First-principles data

| compound | case | method | remark | result |
|---|---|---|---|---|
| CCHO* dissociation into HCO* and C* on Ru(0001) | - | RPBE//rev-vdW-DF2 | not checked against measurements | reaction energy (each species adsorbed separately) 0.01 eV |
| elementary step AlHI* + * → AlI* + H* on Mo(110) | - | RPBE//rev-vdW-DF2 | this method puts whole depositions too far uphill; an adsorbate has partly split | reaction energy (each species adsorbed separately) -0.24 eV |
| amorphous SiO₂ with 4.1 OH/nm² | reaction O-[C4H12NSi]* + Ru(EtCp)(NC4H4) → O-Ru(NC4H4)* + [C4H12NSi]EtCp (Ru(EtCp)(NC4H4) = (ethylcyclopentadienyl)(pyrrolyl)ruthenium) at a full inhibitor layer of bis(dimethylamino)dimethylsilane (bound by SiMe2(NMe2)2 + H* → SiC4H12N* + C2H7N; 2.1 per nm²), 1.45 nm² supercell | rev-vdW-DF2//r2SCAN+rVV10 | not checked against measurements; one patch of a glass that a learned potential made; the slab has a lower form | reaction energy (from the separated reactants to the adsorbed products) 2.44 eV; reaction energy (from the separated reactants to the separated products) 3.48 eV |
| amorphous HfO₂ with 6.7 OH/nm² | reaction O-[C6H11]* + MoCl5 → O-MoCl4* + [C6H11]Cl at a full inhibitor layer of 3-hexyne (bound by hexyne + H* → C6H11*; 2.5 per nm²), 1.19 nm² supercell | HSE06-D3(BJ)//r2SCAN+rVV10 | not checked against measurements; one patch of a glass that a learned potential made | reaction energy (from the separated reactants to the adsorbed products) -1.54 eV |
| elementary step RhO(CH₂CHCH₂)* + * → Rh(CH₂CHCH₂)* + O* on Rh(111) | - | rev-vdW-DF2 | this method puts whole depositions too far uphill | reaction energy (each species adsorbed separately) -0.05 eV |
| RhCl(CO)₂* → RhCl(CO)* + CO* on Al/Rh-terminated RhAl(110) | - | RPBE//rev-vdW-DF2 | this method puts whole depositions too far uphill | reaction energy (each species adsorbed separately) -0.82 eV |
| ring opening of adsorbed cyclo[CCHCHCHCH] to CHCHCHCHC* on W(110) | - | r2SCAN+rVV10//rev-vdW-DF2 | not checked against measurements | reaction energy (each species adsorbed separately) -1.13 eV |